DFT results

According to PBE+U, trigonal WMoN₂ in P3m1, no. 156 has a DOS near EF (about ±0.4 eV) of 0.345 states/eV per atom.
According to LDA, the (112̄0) facet of hexagonal RbLiO in P6₃/mmc, no. 194 (film 3.4 angstroms in thickness) has a theoretical bandgap of 0.96 eV.
According to PBEsol, a N dopant on an O site (site 4 of 5) in orthorhombic LaP₃O₉ in C222₁, no. 20 (substituted fraction x = 1/18) (remark: doubtful: differences from other cells or methods may come from unequal k-meshes, smearings or other settings) has a maximum spin magnetic moment on a single atom of 0.279 μB.
At the PBEsol level, a (10-11) film of Li3Al2 (about 11 Å thick ({411} on the underlying cubic axes)) shows a DOS near EF (about ±0.2 eV) of 0.303 states/eV per atom.
According to PBEsol, triclinic HfSnGe₂Si₂N₈ in P1, no. 1 has an average distance between Hf and its 4 nearest neighbours of 2.033 Å.
At the PBEsol level, the (0001) surface of Li2MnO2 in P-3m1 (10.5 Å film) shows a maximum spin magnetic moment on a single atom of 4.405 μB.
According to PET-MAD-S 1.6 (machine-learned potential), Cu3Au-type Ag₃Au has an enthalpy of formation of -0.05 eV per atom.
According to PBE, a neutral vacant Na site in tetragonal NaAgTe in P4/nmm, no. 129 (periodic cell with 24 atoms) has a mean radial displacement of the defect's first coordination shell (positive outward) of -0.042 Å and a maximum host-atom displacement of 0.094 Å.